α-cristobalite SiO$_{2}$(101) with a single-silanol density of 4.9 nm⁻², band of the Si-O stretch of OH bonded to Hf and Si (mixed with the torsion of OH bonded to Si; 2 modes per cell) at the reacting site before the step Hf-O-H* + InMe3 → Hf-O-InMe2* + CH4 (earlier: HfCl4 binds at O-H and loses Cl as HCl, then H2O replaces the grafted group's Cl with OH, releasing HCl (three times)), in-plane cell area of 1.6 nm²; PBEsol (remark: not checked against measurements); infrared intensity per cell for polarization perpendicular to the surface: 55 km/mol